DFT results

* ordered Hf₀.₅Zr₀.₅O₂ in #7, Al-Ta pair (Al_Hf–Ta_Hf), polar orthorhombic phase, Hf and Zr in alternate (001) planes, charge +1, spin 1/2, about C1 symmetry, nucleus: Hf with 7 O at 2.05 to 2.27 Å, 3.72 Å from the atom with the most spin: hybrid DFT (HSE06) (remark: the isotropic part lacks core polarization) ¹⁷⁷Hf HFC principal value Aii (lowest in magnitude) -4.79 MHz, intermediate-magnitude principal value of the ¹⁷⁷Hf hyperfine tensor -5.29 MHz, principal component of A(¹⁷⁷Hf) with the largest absolute value -5.36 MHz
* HfO2 in Pca21, F on O's site next to Sc on Hf's site, charge -1, spin 1/2, on the O site with 3 Hf at a mean 2.10 Å, about C1 symmetry, nucleus: Hf with 6 O at 2.06 to 2.34 Å and 1 F at 2.32 Å, with the most spin: hybrid DFT (HSE06) (remark: hardly checked against measurements for such a metal; this charge is never the stable one; the electron may be partly the host's own; the orbital term is left out, and may be large; the isotropic part lacks core polarization) ¹⁷⁷Hf HFC principal value Aii (lowest in magnitude) -1.66 MHz, intermediate-magnitude principal value of the ¹⁷⁷Hf hyperfine tensor -4.02 MHz, principal component of A(¹⁷⁷Hf) with the largest absolute value 15.2 MHz
* hafnon (HfSiO₄), Al-Si pair (Al_Si–Si_Hf), charge -2, spin 1/2, about C1 symmetry, nucleus: Hf with 8 O at 2.07 to 2.25 Å, 3.15 Å from the atom with the most spin: hybrid DFT (HSE06) (remark: the isotropic part lacks core polarization) ¹⁷⁷Hf HFC principal value Aii (lowest in magnitude) 4.37 MHz, intermediate-magnitude principal value of the ¹⁷⁷Hf hyperfine tensor 4.73 MHz, principal component of A(¹⁷⁷Hf) with the largest absolute value 5.44 MHz